DFT results

Ba2Ag4Ga3Al in C222 / HSE06 (remark: doubtful: the cells may differ in a second way, such as a distortion that only some of them made, so their differences needn't come from the stated change) / density of states within about 0.4 eV of the Fermi level 0.512 states/eV per atom
YPdGa2 in Cmcm, Sn substituting for Ga, 1 in 16 / HSE03 / density of states within about 0.4 eV of the Fermi level 0.329 states/eV per atom
rhombohedral AlRh3La2 in #166, neutral lanthanum vacancy, 24-atom simulation cell / r²SCAN+SOC / density of states within about 0.4 eV of the Fermi level 0.445 states/eV per atom
1T-TiS2 in P-3m1 / LDA / density of states within about 0.4 eV of the Fermi level 0.264 states/eV per atom
B2 AlRu, manganese atom occupying an aluminum lattice site, 1 of 16 replaced / r2SCAN / density of states within about 0.4 eV of the Fermi level 0.724 states/eV per atom / spin polarisation near the Fermi level 6.76 % / largest spin moment on one atom 3.053 μB
tetragonal Ga4PdPt3Y2 in #115, neutral platinum vacancy (4-fold site), 30-atom simulation cell / r²SCAN+SOC / density of states within about 0.4 eV of the Fermi level 0.518 states/eV per atom
monoclinic Ge2SiC in #6 / r²SCAN+rVV10 / density of states within about 0.4 eV of the Fermi level 0.068 states/eV per atom
cubic InCoIrSc in #216, yttrium atom occupying a scandium lattice site, 1 of 8 replaced / r2SCAN / density of states within about 0.4 eV of the Fermi level 0.380 states/eV per atom
HfFeCo4 in F-43m, Ni substituting for Co, 1 in 16 / PBEsol / density of states within about 0.4 eV of the Fermi level 1.209 states/eV per atom / spin polarisation near the Fermi level -60.01 % / net spin moment of the cell 28.89 μB / largest spin moment on one atom 2.775 μB
tetragonal Pt9MnZr2 in #123, neutral zirconium antisite on the platinum site (site 1 of 4), 24-atom simulation cell / PBEsol / density of states within about 0.4 eV of the Fermi level 0.406 states/eV per atom / spin polarisation near the Fermi level -1.88 % / net spin moment of the cell 8.442 μB / largest spin moment on one atom 3.714 μB
Fe4Pt4Ni5 in P-1 / vdW-DF2 / density of states within about 0.4 eV of the Fermi level 0.998 states/eV per atom / spin polarisation near the Fermi level -44.10 % / largest spin moment on one atom 2.753 μB
monoclinic Nb4Zr3N7 in #8, neutral nitrogen vacancy (site 7 of 7), 42-atom simulation cell / PBEsol (remark: doubtful: the cell isn't fully relaxed) / density of states within about 0.4 eV of the Fermi level 0.345 states/eV per atom
hexagonal PdMn3Nb2 in #194, platinum atom occupying a palladium lattice site, 1 of 6 replaced / r²SCAN+rVV10+SOC / density of states within about 0.4 eV of the Fermi level 0.883 states/eV per atom
tetragonal CuPd5Se8 in #119, neutral copper antisite on the palladium site (6-fold site), 28-atom simulation cell / BEEF-vdW / density of states within about 0.4 eV of the Fermi level 0.545 states/eV per atom
rhombohedral SnSbAs2 in #160, aluminum atom occupying a tin lattice site, 1 of 7 replaced / HSE06 / density of states within about 0.4 eV of the Fermi level 0.329 states/eV per atom
tetragonal Pt6CrV in #123, gold atom occupying a platinum lattice site (next to 8 Pt and 4 V), 1 of 24 replaced / PBEsol / density of states within about 0.4 eV of the Fermi level 0.966 states/eV per atom / spin polarisation near the Fermi level 58.72 % / net spin moment of the cell 15.91 μB / largest spin moment on one atom 2.979 μB
cubic Laves phase Rh2Yb / PBEsol (remark: doubtful) / density of states within about 0.4 eV of the Fermi level 4.511 states/eV per atom
BaSr2Ga2Al3 in P63/mmc, Tl substituting for Ga, 1 in 8 / r²SCAN+D3(BJ)-ATM / density of states within about 0.4 eV of the Fermi level 0.376 states/eV per atom
monoclinic NiRh3B2 in #12, neutral boron vacancy (6-fold site), 36-atom simulation cell / HSE12s / density of states within about 0.4 eV of the Fermi level 0.465 states/eV per atom
tetragonal VTi in #129, zirconium atom occupying a titanium lattice site, 1 of 16 replaced / HSE03 / density of states within about 0.4 eV of the Fermi level 1.089 states/eV per atom
hexagonal In2Rh4LaCa in #187 / r2SCAN / density of states within about 0.4 eV of the Fermi level 0.639 states/eV per atom
tetragonal RhIr6V in #123, neutral iridium antisite on the vanadium site, 32-atom simulation cell / HSE06 / density of states within about 0.4 eV of the Fermi level 0.725 states/eV per atom
In7As5Sb2 in C2/m, Sn substituting for Sb, 1 in 4 / HSE06 / density of states within about 0.4 eV of the Fermi level 0.422 states/eV per atom
HfTiSe2Te2 in P3m1, P substituting for Te (site 2 of 4), 1 in 12 / rVV10 / density of states within about 0.4 eV of the Fermi level 0.377 states/eV per atom